Computed values

Calculations on Rb<sub>2</sub>Cu(CO<sub>3</sub>)<sub>2</sub> (C2/m, #12) with r²SCAN yield a m<sub>e</sub>* along b of 0.94 mₑ.
Calculations on NiRhIr<sub>4</sub> (P4/mmm, #123) with r²SCAN yield an interband ε<sub>2</sub> at 3 eV of 16 and an interband ε<sub>2</sub> at 5 eV of 5.2.
With r²SCAN, we obtain for BaPd<sub>2</sub>Au (R-3m, #166) a shear modulus of 32.1 GPa, a Young's modulus (Y) of 86.1 GPa, a Poisson's coefficient ν of 0.34, a ρ of 10.7 g/cm^3, a modulus of hydrostatic compression of 90.7 GPa and an A^U of 0.37.
With r²SCAN + SOC, we obtain for C24H22ClNO3 (P1) a spin-splitting energy ΔE (VB) of 0.00 meV and a conduction-band spin splitting Δ<sub>c</sub> of 0.00 meV.